| crystal | space group | system | method | remark | result |
|---|---|---|---|---|---|
| Sn3S4Te2 | P3m1 | lattice parameters set to Zr3S4Te2 values | r2SCAN+D3(BJ) | - | mean distance to the nearest neighbour 2.664 Å; mean distance from the Sn site to its first shell of neighbours 2.603 Å |
| C8H7AsO2 | P21 | - | HSE06+D3(BJ) | doubtful | hole mass (harmonic mean over directions) 7.816 m_e |
| HfNi2Al5 | I4/mmm | -4.5% biaxial strain in (001), no Poisson relaxation | LDA (VWN) | - | density of states within about 0.2 eV of the Fermi level 0.253 states/eV per atom |
| La2Au2CuPt3 | Cm | -1.2% biaxial strain in the (001) plane | DFT (r2SCAN) | doubtful | density of states within about 0.2 eV of the Fermi level 0.309 states/eV per atom |